T′-La2CuO4 (103) (space group No. 139), top layer half a plane of O, then O and La
functional: r²SCAN
m_loc of the uppermost Cu sites: 0.44 μ_B

ordered CdTe0.75Se0.25 (100) (space group No. 25), top layer Cd2Te2, then Cd2TeSe, from the bulk band edges
functional: r²SCAN+rVV10
ionization potential (IP): 5.59 eV

ordered Mg0.25Zn0.75S (space group No. 121), vacancy on the magnesium sublattice
functional: r²SCAN with HSE06 band edges
remark: further charges may be stable
trap level Et − Ev (3+/2+): 0.10 eV
trap depth Ec − Et (3+/2+): 3.52 eV
trap level Et − Ev (−/2−): 1.58 eV
trap depth Ec − Et (−/2−): 2.03 eV

beta-Mg2P2O7, scandium incorporated on the magnesium sublattice
functional: HSE
trap level Et − Ev (+/0): 5.90 eV
trap depth Ec − Et (+/0): 1.59 eV

Ti3IrS8 (space group No. 166)
functional: r²SCAN+rVV10
layer thickness between outermost atomic planes: 2.89 Å
strain ε of the layer when freed from the bulk: 0.0 %
bulk interlayer spacing: 6.00 Å
minimum interlayer atom–atom distance: 3.65 Å

CaMgSe2 (space group No. 166), fluorine incorporated on the selenium sublattice, under the most favorable growth conditions for the defect
functional: r²SCAN with HSE06 band edges
formation energy at the VBM for charge state +1: -1.09 eV
formation energy at the VBM for charge state 0: 2.00 eV
formation energy at the VBM for charge state -1: 5.12 eV

Tb3WO6(BO3) (space group No. 173), tungsten self-interstitial
functional: HSE
remark: further charges may be stable; 4f levels left out
trap level Et − Ev (6+/5+): 1.54 eV
trap depth Ec − Et (6+/5+): 3.32 eV
trap level Et − Ev (5+/4+): 1.81 eV
trap depth Ec − Et (5+/4+): 3.05 eV
trap level Et − Ev (4+/3+): 2.76 eV
trap depth Ec − Et (4+/3+): 2.10 eV

Mg2OSe (space group No. 59), cobalt incorporated on the magnesium sublattice, Wyckoff site 2a, x = 0.25, y = 0.25, z = 0.17
functional: r²SCAN with HSE06 band edges
no. of unpaired e⁻ (charge +1): 0.00
no. of unpaired e⁻ (charge 0): 3
no. of unpaired e⁻ (charge -1): 2

ordered AgGaTe0.5S1.5 (space group No. 5), thulium incorporated on the silver sublattice
functional: r²SCAN with HSE06 band edges
remark: further charges may be stable
ZPL position for hole capture by a center of charge 0: 1.24 eV
Franck–Condon shift for hole capture at charge 0: 0.59 eV
mean phonon energy ħω for hole capture at q = 0: 21 meV
lower bound to the Huang-Rhys S factor for hole capture at a centre in charge state 0: 28.0
classical hole capture barrier from the configuration coordinate diagram (initial charge 0): 0.18 eV
luminescence peak if a centre of charge 0 captures a hole radiatively: 0.65 eV

RbCdCl3 (space group No. 62), lithium incorporated on the cadmium sublattice
functional: r²SCAN+rVV10 with HSE06 band edges
trap level Et − Ev (+/0): 0.59 eV
trap depth Ec − Et (+/0): 4.53 eV
trap level Et − Ev (0/−): 1.03 eV
trap depth Ec − Et (0/−): 4.09 eV

BaPtCl6 (space group No. 15), iron incorporated on the platinum sublattice, in equilibrium with the host's decomposition products
functional: r²SCAN+rVV10 with HSE06 band edges
formation energy at the VBM for charge state +1: 0.70 eV
formation energy at the VBM for charge state 0: 1.32 eV
formation energy at the VBM for charge state -1: 2.69 eV
formation energy at the VBM for charge state -2: 6.38 eV

TeSe5 (space group C2), P on Se's site, site 2b at 0 0.95 0.5
functional: DD-RSH-CAM
trap level Et − Ev (+/−): 0.55 eV
trap depth Ec − Et (+/−): 0.80 eV

Ag2BiSbSe4 (space group No. 74), silver on the bismuth site
functional: r²SCAN with HSE06 band edges
remark: further charges may be stable
trap level Et − Ev (0/−): 0.00 eV
trap depth Ec − Et (0/−): 0.66 eV
trap level Et − Ev (−/2−): 0.00 eV
trap depth Ec − Et (−/2−): 0.66 eV

BeGeP2 (101) (space group No. 122), top layer half a plane of P, then Be, from the bulk band edges
functional: r²SCAN
conduction band minimum below the vacuum level: 3.91 eV

K2SnBr6 (101) (space group No. 128), top layer Br, then KBr, from the bulk band edges
functional: r²SCAN+rVV10
conduction band minimum below the vacuum level: 4.82 eV

KSbS2 (110) (space group No. 15), top layer K, then S, from the bulk band edges
functional: r²SCAN+rVV10
ionization potential (IP): 3.86 eV